Computed values

DFT-r2SCAN gives Pd8SiSb2 in C2/m an elastic constant C46 of -1.6 GPa.